crystal & case & functional & remark & reaction energy from the separated reactants to the product [eV] \\
\hline
pristine Ru(10$\bar{1}$0) surface & etch step ClF3(g) → Cl (on 2 Ru) + F (on 1 Ru) + 2 F (each on 2 Ru) (ClF3 breaking its Cl-F bond), 0.92 nm² cell & r²SCAN+rVV10 & not checked against measurements; r2SCAN+rVV10's magnetism here may be an artefact & -10.49 \\